compound  space group  case  functional  remark  result
CoMo  Pm3̄m  with the lattice vectors of WMo  PBE  doubtful  Fermi-surface average of vF 3.544 10⁵ m/s
LaTiO₂Se  P4/mmm  -  r2SCAN+rVV10  doubtful: it includes the strain energy of another functional's geometry  formation energy per atom -2.6 eV atom⁻¹
Ge₅Si  Imm2  (001)-plane biaxial strain: +1.5%  PBEsol  -  E_strain 4.067 meV/atom; mean in-plane stress σ∥ (positive = tensile) 1.907 GPa
Pb₆SnS₇  R3̄  -  PET-OMAD-S (machine-learned potential)  -  formation energy per atom -0.5 eV atom⁻¹